{"compound": "a-HfO2/a-Al2O3 stack", "system": "Al atom (bonded to 4 O at 1.81 to 2.04 Å; 1.5 Å from the defect's centre; 1.0 Å into the amorphous Al2O3 from the interface) at an O vacancy (charge 0; 1.0 Å into the amorphous Al2O3 from the interface) in a stack", "method": "r2SCAN ΔSCF on HSE06 geometries", "remark": "atoms' shifts narrowly missed their lab check; one small model of the interface; the frozen core made Al's shifts 12% off in test molecules", "aluminum 2p binding energy minus its average over the interior of the amorphous Al2O3 lacking the defect [eV]": -1.03}
{"compound": "gas-phase reaction Zr(NMe2)4(NH3) → Zr(NMe2)4 + NH3", "method": "a collision-limit estimate on PBE0-D3(BJ)", "remark": "not checked against measurements", "upper-limit estimate of log10(k∞ / s⁻¹) at T = 200 °C": 12.9}
{"compound": "a-InGaZnO4 model prepared by cooling at 270 K/ps", "system": "O atom (bonded to 2 In, 1 Ga and 1 Zn; 2.79 Å from the defect) at an O vacancy holding two H (charge +2; as one H on metal and a hydroxyl; the missing O was bonded to 2 In and 2 Zn; nearest metals Zn at 1.7 Å, Zn at 1.9 Å, In at 2.9 Å, In at 3.4 Å and Ga at 3.5 Å)", "method": "r2SCAN meta-GGA", "remark": "not checked against measurements; a learned potential made the glass; includes a lasting rearrangement of the glass; without the cell's charged background, about 0.2 eV higher per unit of positive charge; with the core hole its sign may differ", "initial-state ΔBE(O 1s) vs. the O mean in the defect-free film [eV]": 0.16, "initial-state contribution to the O 1s binding energy shift, referenced to the same atom with no defect present [eV]": 0.09}
{"compound": "C on O's site in a stack of amorphous SiO2 between W(110) electrodes with 1.8 more O per nm²", "system": "1.2 Å from the electrode's outer plane at interface 1, at a site bonded to 1 Si + 2 W, 8.8×10¹³ per cm²", "method": "GGA-PBEsol", "remark": "one site in one model", "ΔN_Bader of the electrode due to the defect (positive for electrons gained)": -0.42, "Bader charge of the C atom [e]": -1.76}
{"compound": "gas-phase reaction La(NMe2)3 → LaH(NMe2)2 + MeN=CH2", "method": "ωB97M(2)//PBE0-D3(BJ)", "remark": "not checked against measurements", "ΔH_rxn at 298 K [kJ mol⁻¹]": 190.4}
{"compound": "Ru(0001) slab with an ordered (2×2) overlayer of O adatoms in threefold hcp positions (¼ monolayer)", "system": "surface Ru atom (bonded to 9 Ru, and to I and Ti of the adsorbate; 1.2 Å below the adsorbate-free surface's top heavy atom) beside reacted TiI4 (split into ITi (on O and Ru) and 3 × I (on Ru)), at a coverage of 0.99/nm²", "method": "RPBE ΔSCF on r2SCAN+rVV10 geometries", "remark": "its lab check passed, but had no case like this; other products may be lower", "binding energy of the Ru 3d5/2 photoemission line (zero at the Fermi level, calibrated using one measured line) [eV]": 279.79, "binding energy offset of the ruthenium 3d5/2 photoemission peak from the substrate's own peak [eV]": -0.21}
{"compound": "Ni13Ga9", "space_group": "C2/m", "system": "r2SCAN structure, axes b < c < a", "method": "GGA-PBEsol", "⟨vF⟩ [×10⁵ m/s]": 3.24}
{"compound": "amorphous mixed oxide of indium, gallium and zinc in the atomic proportions 2:1:1", "system": "In atom (bonded to 5 O; to 6 O without the defect; 2.43 Å from the defect) at an O vacancy (charge +2; the missing O was bonded to 2 In, 1 Ga and 1 Zn; nearest metals Zn at 2.2 Å, Ga at 2.4 Å, In at 2.4 Å, In at 2.6 Å and Zn at 3.5 Å)", "method": "LAK on r2SCAN geometries", "remark": "such values missed their lab check, which had only other elements; a learned potential made the glass", "quadrupole coupling constant C_Q of ¹¹⁵In [MHz]": 154}
{"compound": "dehydrated amorphous SiO2 with 1.4 free OH groups per nm² and strained, exposed Si atoms", "system": "reaction O-H* + HfCl4 → O-HfCl3* + HCl at a full inhibitor layer of butanethiol (bound by BuSH → C4H9S* + H*; 0.7 per nm²), cell footprint 1.45 nm², gas pressure set to 10 Pa", "method": "transition-state theory on ωB97M-V//r2SCAN+rVV10", "remark": "not checked against measurements; one patch of a glass that a learned potential made; the slab has a lower form; with estimated vibrations", "log10 of the net rate per site in s⁻¹ at 150 °C, for this reaction in the absence of competing ones": 2.0, "log10 of the net rate per site in s⁻¹ at 250 °C, for this reaction in the absence of competing ones": 2.0, "log10 of the net rate per site in s⁻¹ at 350 °C, for this reaction in the absence of competing ones": 1.6}
{"compound": "initially bare bixbyite In2O3(111), after adsorbing 10.1 HF per nm²", "system": "reaction HF(g) → HF(surface, split or whole), 1.78 nm² cell", "method": "HSE06//r2SCAN+rVV10", "remark": "not checked against measurements; a rebuilt layer, which a real surface needn't reach", "mean energy change of the reaction on going from zero to this coverage [eV]": -1.11, "mean ΔE_rxn from 6.8 nm⁻² up to this coverage [eV]": -0.81}
{"compound": "cubic diamond (carbon)", "system": "Ti at a substitutional site (Ti_C), charge state -1, S = 1/2, approximately D2d symmetry", "method": "PBEsol on HSE06 geometries", "combined contribution of all carbon atoms to the net spin magnetisation [electrons]": 0.41, "combined contribution of all titanium atoms to the net spin magnetisation [electrons]": 0.59}
{"compound": "gaseous Hf(NH2)⁺", "system": "singlet, cation of: amidohafnium", "method": "ωB97X-D3(BJ)", "Hirshfeld charge on Hf [e]": 0.97, "net charge on the amido ligand from Hirshfeld population analysis [e]": 0.03}
{"compound": "aluminum nitride", "system": "C interstitial (C_i), spin-polarized, total moment 1 μB at charge state +1 and 2 μB at charge state 0", "method": "r2SCAN meta-GGA", "remark": "the spin is unsure; this method missed its lab check", "transition level ε(1+/0) measured from the VBM [eV]": 2.22, "transition level ε(1+/0) measured down from the CBM [eV]": 2.68}
{"compound": "ZrO2 with the monoclinic P21/c structure and 6.25% cationic substitution by Ti", "system": "+1% biaxial strain relative to the polar phase's (001) plane, lowest-energy orientation for this phase, one Zr30Ti2O64 SQS cell", "method": "r2SCAN+rVV10", "ECN(Ti)": 5.7, "average first-shell bond length of Ti [Å]": 2.018, "ECN(Zr)": 6.8, "average first-shell bond length of Zr [Å]": 2.149, "ECN(O)": 3.4, "average first-shell bond length of O [Å]": 2.140}
{"compound": "a-Ta2O5 slab with 4.7 surface OH per nm²", "system": "reaction O-H* + Ru(EtCp)2 → O-Ru(EtCp)* + EtCpH (Ru(EtCp)2 = bis(ethylcyclopentadienyl)ruthenium), 1.27 nm² supercell", "method": "optB88-vdW//r2SCAN+rVV10", "remark": "r2SCAN+rVV10 missed its lab check on barriers; one patch of a glass that a learned potential made; the slab has a lower form", "transition-state energy relative to the adsorbed state [eV]": 1.39, "transition-state energy referenced to the reactants at infinite separation [eV]": -0.16}
{"compound": "the gas-phase dissociative ionization e⁻ + InMe2(O2CH) → InMe(O2CH) + CH3⁺ + 2 e⁻", "method": "B2GP-PLYP-D3(BJ)//ωB97X-D3(BJ)", "remark": "not checked against measurements", "thermodynamic energy threshold E_thr at 0 K [eV]": 12.49}